Calculated properties

compound  symmetry  case  functional  remark  result
the reaction Ni(CO)4* → Ni(CO)3* + CO* on Ni-terminated δ-Ni2Si(100) (axes b < a < c) precovered with 13.4 Si per nm²  -  1.05 nm² cell  harmonic transition-state theory on RPBE//rev-vdW-DF2  the surface itself rearranges; may be too fast, as any rise to the separated fragments isn't counted; the reactant is unbound in this method, so this means little  log10(k$_{f}$/s⁻¹) at 200 °C 6.3; log10(k$_{f}$/s⁻¹) at 300 °C 7.4; log10(k$_{f}$/s⁻¹) at 400 °C 8.2
amorphous oxide of In and Zn in the atomic ratio 1:3  -  Zn atom (neighbours O at 1.98, 1.99 and 2.08 Å; H at 1.58 Å; nearest metal Zn at 3.00 Å; 1.58 Å from the defect) at an O vacancy holding one H (charge -1; as H on metal; the missing O was bonded to 2 In and 2 Zn; nearest metals Zn at 2.1 Å, In at 2.2 Å, In at 2.3 Å, Zn at 2.8 Å and Zn at 3.0 Å)  r2SCAN meta-GGA  such values missed their lab check; a learned potential made the glass; it may ionize in a larger cell; metals trap two of the electrons, and in HSE06 such forms are almost never as stable as charge +1  ⁶⁷Zn NMR quadrupolar coupling parameter C_Q -24.2 MHz; asymmetry η$_{Q}$ of the quadrupole coupling tensor 0.52
clean (110) surface of AlAs  -  reaction PH2C(CH3)3(g) → PHC(CH3)3* + H* (dissociative adsorption; PHC(CH3)3 goes to the Al atom and H to the As atom) at two bonded surface atoms (bare Al and bare As), A$_{cell}$ = 1.36 nm²  r2SCAN+rVV10  -  outward dipole moment of the cell at the transition state relative to the unreacted surface 0.31 e Å; Hirshfeld charge on the reacting As atom in the transition state -0.17 e; Hirshfeld charge on the reacting Al atom in the transition state 0.19 e; Hirshfeld charge on the reacting P atom in the transition state 0.05 e; Hirshfeld charge on the reacting H atom in the transition state -0.01 e; Δμ$_{z}$ (outward), adsorbed-product state minus pre-step surface 0.04 e Å
Cu (copper)  No. 225  ordered alloy with Pb substituting for 1 of 16 Cu atoms, Cu$_{15}$Pb, no net charge, symmetry Im-3m, stretched along [110], other stresses zero  RPBE  -  true axial stress σ$_{t}$ under 8.1% tensile strain 2.97 GPa; true axial stress σ$_{t}$ under 8.8% tensile strain 2.86 GPa; true axial stress σ$_{t}$ under 10% tensile strain 2.44 GPa
Al1 N2 Ti1  No. 141  sulfur trapped by the aluminum vacancy, S coordinated by 2 N, one Ti_Al antisite, vacancy formation included, S from H$_{2}$S releasing H$_{2}$, removed Al referenced to elemental Al  PBEsol on rescaled r2SCAN geometries  not checked against measurements  dissolution energy neglecting zero-point vibrations 6.21 eV; zero-point-corrected dissolution energy (zero-point term from r²SCAN) 6.15 eV
m-hafnium dioxide  -  complex formed by a Mg substitutional on Hf and a Sc substitutional on Hf (Mg$_{Hf}$–Sc$_{Hf}$), ground-state structure at each charge state q  DD-r2SCAN  not checked against measurements  lowest eigenvalue of the elastic dipole tensor in charge state -1, with the Fermi level at the VBM (positive for lattice expansion) -7.1 eV; elastic dipole P$_{mid}$ (intermediate eigenvalue, positive for outward expansion of the crystal), charge -1, E$_{F}$ = VBM -0.9 eV; largest principal value of the elastic dipole tensor in charge state -1 with the Fermi level at the VBM (positive for lattice expansion) 7.3 eV
ordered Hf$_{0.5}$Zr$_{0.5}$O$_{2}$  No. 7  Co substitutional on Hf (Co$_{Hf}$), polar orthorhombic phase, Hf and Zr in alternate (001) planes, charge -3, spin 1, about C1 symmetry, nucleus: O with 2 Zr at 1.97 to 2.04 Å, 1 Co at 2.02 Å and 1 Hf at 2.88 Å, 2.02 Å from the atom with the most spin  r2SCAN on HSE06 geometries  -  local spin population from Voronoi analysis 0.013 electrons
tetragonal (P42/nmc) phase of ZrO$_{2}$ with cation-site Y on 6.25% of cation sites and anion-site H on 3.12% of anion sites  -  zero pressure, one Zr$_{30}$Y$_{2}$O$_{62}$H$_{2}$ SQS  HSE06 on r2SCAN+rVV10 geometries  not checked against measurements  shift of the highest occupied level from its position in the polar Pca2_1 phase, using anion alignment 0.16 eV; CBM relative to the polar Pca21 phase's CBM, anion-aligned 0.09 eV
reaction Rh(EtCp)(cod)* → Rh(cyclo[CH2CH2CHCHCH2CHCHCH])(EtCp)* + H* on Rh(111) precovered with 5.7 NH per nm²  -  1.57 nm² cell, cod: 1,5-cyclooctadiene  optB88-vdW//rev-vdW-DF2  the same calculation in rev-vdW-DF2 missed its lab check on clean surfaces' barriers  E$_{a}$ from the adsorbed reactant 1.24 eV
Si-Si bond cleavage in Si(SiH$_{3}$)(OH)$_{2}$-SiH$_{3}$ (a cluster model of silicon) by OH⁻ in aqueous solution  -  no extra explicit waters, [etchant] = 1 mol/L, by an associative mechanism  PBE0-D3(BJ)/SMD//B3LYP-D4  this method missed its lab check; with so few waters the barrier may be far off  ΔG‡(25 °C, largest rise from reactants or any earlier minimum) 58.6 kJ/mol; common logarithm of the transition-state theory (TST) rate per bond per second in 1 molar etchant at 25 °C 2.5
bare Ir(111)  -  surface Ir atom (bonded to 9 Ir, and to O of the adsorbate; level with the adsorbate-free surface's top heavy atom; one of 3 alike) beside intact adsorbed Ir(acac)3, coverage 0.63 per nm²  RPBE ΔSCF on r2SCAN+rVV10 geometries  its lab check passed, but had no case like this  binding energy of the Ir 4f7/2 photoemission line (zero at the Fermi level, calibrated using one measured line) 60.72 eV; Ir 4f7/2 chemical shift referenced to the substrate's own Ir 4f7/2 line -0.09 eV
aqueous cleavage of the Si-O bond of SiH(SiH3)2-OH (a cluster model of silicon) by acid hydrolysis with H3O⁺  -  3 additional explicit H₂O, etchant at 1 mol L⁻¹, associative reaction path  DLPNO-CCSD(T)/CBS//B3LYP-D4 plus ωB97M-V/SMD solvation  this method missed its lab check; the change with temperature is unreliable; probably too high, as the hydronium must stay beside the bond  common logarithm of the transition-state theory (TST) rate per bond per second in 1 molar etchant at 80 °C 2.2; common logarithm of the transition-state theory (TST) rate per bond per second in 1 molar etchant at 160 °C 2.5
sapphire (aluminium oxide)  -  Al interstitial (Al$_{i}$), charge +3, S6 symmetry, atom: the defect's Al, with 6 O and 2 Al as neighbours  RPBE at r2SCAN's lattice  -  highest local vibrational mode (LVM) frequency with only this atom allowed to move 639 cm-1
[Hf(C$_{6}$H$_{5}$O$_{7}$)(H$_{2}$O)$_{5}$]+ (solvent: water)  -  square antiprismatic, singlet, ligand bound by 1 alcohol O and 2 carboxyl O, protonated at carboxyl O; ligand, in any protonation state: citrate  ωB97M-V/SMD//B3LYP-D4 with no outer waters  -  Hf–O(ligand alcohol) Wiberg bond index 0.67; WBI_min(Hf–O_carboxyl) 0.49; greatest Wiberg BO of any Hf–O(carboxy) bond 0.54; lowest Hf–O(H2O) WBI 0.32; greatest Hf–O$_{w}$ Wiberg index among the water ligands 0.38
atomic I adsorbate on the Si termination of NiSi$_{2}$(111) after preadsorption of CH$_{2}$CHCH$_{2}$ to a surface density of 5.2 per nm²  -  slab cell with a surface area of 1.15 nm²  rev-vdW-DF2  the surface itself rearranges; the layer has a lower arrangement that the search missed; the search may have missed a lower arrangement of the layer  q$_{Bader}$(ads) -0.39 e; ΔWF on adsorption 0.29 eV; ω$_{max}$ of the adsorbate (harmonic) 95 cm-1
a Ge dangling bond (backed by three Ge) near the interface of GeO2 on Ge(001)  -  1.5 Å into the Ge from interface 2, total charge 0, reaction: Ge• + H2 → Ge-H + H  r2SCAN+rVV10  one path at one site in one model; not checked against measurements  reaction energy at infinite separation of reactants and products 1.81 eV
reaction Ti(CH3NCH2)(N(CH3)2)2(Cp)* → Ti(N(CH3)2)2(Cp)* + CH3NCH2* on Si/Ti-terminated C54-TiSi2(131) (axes a < b < c)  -  -  rev-vdW-DF2  this method missed its lab check; a bond is so stretched that an adsorbate may be little more than its pieces; the barrier may be too low, as DFT didn't follow the whole path; an earlier saddle may be higher  E$_{a}$ from the adsorbed reactant 0.32 eV
β-Si3N4(0001) with 6.0 F and 6.0 NH per nm²  -  etch step (*N)2(*NH)SiF + COF2(g) → (*N)2SiF2 + *NH(COF) (COF2 breaking the Si-N back bond (to *NH)), 1.50 nm² cell  r2SCAN+rVV10  this method missed its lab check on barriers  intrinsic activation barrier (referenced to the adsorbed reactants) 2.52 eV; transition-state energy relative to the separated reactants 2.14 eV; reverse barrier 0.60 eV; effective barrier (largest energy rise from an earlier to a later state along the pathway) 2.52 eV
clean (0001) surface of ruthenium  -  band of the W-F stretch of F bonded to Ru and W (mixed with the skeletal bend at W bonded to five F and three Ru; the lower in wavenumber of 2 such; one mode per cell) at the reacting site before the step WF5* → WF4* + F* (earlier: WF6 dissociates at its bond to F), 1.0 nm² per periodic cell  rev-vdW-DF2  -  mean length of the bonds involved in the stretch 2.040 Å
amorphous oxide with a metal composition of In:Ga:Zn = 1:4:1  -  O atom (bonded to 3 Ga; 2.62 Å from the defect) at interstitial H (charge +1; as a hydroxyl; nearest metals Ga at 2.4 Å, Ga at 2.4 Å, Ga at 2.7 Å, In at 3.1 Å and Ga at 3.1 Å)  LAK on r2SCAN geometries  such values missed their lab check; a learned potential made the glass  ¹⁷O quadrupole coupling constant (C_Q) 4.18 MHz
amorphous oxide with a metal composition of In:Ga:Zn = 2:1:1  -  In atom (bonded to 4 O and 1 H; to 6 O without the defect; 1.97 Å from the defect) at an O vacancy holding two H (charge 0; as two H on metals; the missing O was bonded to 1 In, 2 Ga and 1 Zn; nearest metals Ga at 1.7 Å, Zn at 1.8 Å, In at 2.2 Å, Ga at 3.1 Å and In at 3.7 Å)  r2SCAN meta-GGA  not checked against measurements; a learned potential made the glass; with the core hole its sign may differ  initial-state In 1s binding energy relative to the average for indium in the defect-free film 0.39 eV; ΔE$_{B}$(In 1s, initial state) with respect to the same site in the defect-free cell 0.14 eV
amorphous SiO$_{2}$ with a surface OH density of 4.1 nm⁻²  -  band of the bend of OH bonded to Si (mixed with the Si-O stretch of OH bonded to Si; the lower in wavenumber of 2 such; one mode per cell) at the reacting site before the step O-SiHCl2* + H2O → O-SiHCl(OH)* + HCl (earlier: SiHCl3 binds at O-H and loses Cl as HCl), 1.5 nm² per periodic cell  r2SCAN+rVV10  not checked against measurements; one small patch, and a learned potential made the glass  I$_{IR}$ per cell (E ⊥ surface) 120 km/mol
SiC (carborundum)  No. 186  Li interstitial at the (6,2) double Shockley stacking fault on the (0001) plane, 4H stacking, Zhdanov indices ordered towards the Si face, total charge +1 e  r2SCAN (VASP)  not checked against measurements; the roomier sites of the hexagonal layers at the fault's edges weren't tried; uncertain by about 0.01 eV from the potential step across the fault  ΔE$_{seg}$, lowest-energy site close to the fault middle, measured from the energetically favoured side of the polar fault, negative when bound 0.013 eV
2H-molybdenum(IV) sulfide  -  complex formed by a W substitutional on Mo and a S vacancy defect (W$_{Mo}$–Vac$_{S}$), 2H polytype, experimental lattice constants, charge state 0  r2SCAN meta-GGA  such values missed their lab check, which had only other elements  S 2p BE(defective) − BE(pristine), initial state only, 2-atom mean for the lower-valued of 2 kinds of site at 4.0 Å from the defect centre 0.00 eV; initial-state S 2p core-level binding energy shift relative to the pristine crystal, averaged over 2 atoms at 4.0 Å from the defect center (higher value of 2 inequivalent site types at that distance) 0.08 eV; initial-state contribution to the Mo 3d XPS binding-energy shift from the pristine crystal, averaged over 2 atoms 4.1 Å from the defect centre -0.03 eV; initial-state contribution to the S 2p XPS binding-energy shift from the pristine crystal, averaged over 2 atoms 4.6 Å from the defect centre 0.07 eV
the reaction Hf(NH2)Br4* → Hf(NH)Br4* + H* on Hf/N-terminated HfN(100)  -  -  optB88-vdW//rev-vdW-DF2  the same calculation in rev-vdW-DF2 missed its lab check  E$_{a}$ from the adsorbed reactant 1.39 eV
a 2-atom W cluster on Si(100)-(2×1), with one Cl on each dimer atom  -  lowest form found, including any reaction with the surface  DFT (PBEsol)  the same calculation in r2SCAN+rVV10 missed its lab check; an atom lies within the surface; includes the cost of raising sunken adatoms to the surface; it reacts with the surface, and a lower structure may well be missing  energy gain per atom on clustering of isolated adatoms (positive if clustering is favourable) 0.50 eV
bare Mo(110)  -  C atom (bonded to H and 2 C, and to 3 Mo of the surface) of intact adsorbed MgCp2, coverage 0.89 per nm²  PBEsol ΔSCF on r2SCAN+rVV10 geometries  its lab check passed, but had no case like this; partly dissociated, with a bond stretched by over 18%  binding energy of the C 1s photoemission line (zero at the Fermi level, calibrated using one measured line) 285.08 eV
perovskite CaTiO3 with 1 Ga for Ti and 1 Ta for Ti in 8 formula units  -  lowest arrangement found, stress-free, space group P1  DFT (PBEsol)  not checked against measurements  theoretical band gap 2.4 eV
the reaction H2O* + I* → HI* + OH* on Al/Cu-terminated θ-CuAl2(101)  -  -  rev-vdW-DF2  this method missed its lab check  E$_{a}$ relative to separately adsorbed reactants 0.83 eV
CoSi2  -  (597) surface, fluorite structure, unreconstructed, terrace ending in a whole Si-Co-Si layer, vicinal to (111), third lowest-energy edge termination in PBEsol at midway chemical potentials, whose least coordinated atom is Co with 4 neighbours, with 1 fewer Si atom per period than the crystal and its terraces would have  RPBE on rescaled PBEsol geometries  not checked against measurements  work function 4.7 eV
amorphous Ga-Zn oxide (Ga:Zn = 1:5)  -  O atom (neighbours Zn at 1.94 Å (which has 4 O), Zn at 1.97 Å (5 O), Zn at 1.99 Å (4 O), Zn at 2.06 Å (4 O)), defect-free, quenched sample 6, 1 eV broadening, energy scale calibrated to ZnO's measured peak  LAK with a full core hole on r2SCAN geometries  such values missed their lab check; a learned potential made the glass  X-ray absorption onset E$_{onset}$ at the O K edge (0.25 Mb criterion) 532.27 eV; O K-edge XAS centroid (528–548 eV) 538.36 eV; O K-edge XAS peak position (1st of 4 peaks) 534.9 eV; O K-edge absorption peak energy (2nd of 4 peaks) 538.2 eV; energy of the 3rd of 4 absorption maxima at the oxygen K edge 540.6 eV; O K-edge XANES peak energy (peak 4 of 4) 546.2 eV
abstraction reaction (EtCp)Ir(CO)2 + OH -> Ir(cyclo[C(CH$_{2}$CH$_{2}$)CHCHCHCH])(CO)$_{2}$ + H$_{2}$O (gas phase)  -  -  ωB97X-D3(BJ)  -  R_C–H (reacting bond in reactant 1) 1.10 Å; MBO of the reacting C–H bond in reactant 1 0.97; first reactant's Hirshfeld charge on iridium 0.04 e; Hirshfeld charge of the reaction-site C atom in the first reactant -0.12 e